transition-state theory on r2SCAN+rVV10 run on a single Cu adatom on one layer of pseudomorphic Au on W(110) (remark: not checked against measurements; the added element's arrangement is assumed; the prefactor is assumed, and may be tenfold off) finished: exchange rate per path with a surface atom at 25 °C = 21 s⁻¹, exchange rate per path with a surface atom at 100 °C = 3400 s⁻¹, exchange rate per path with a surface atom at 250 °C = 1.1e+06 s⁻¹, exchange rate per path with a surface atom at 400 °C = 2.9e+07 s⁻¹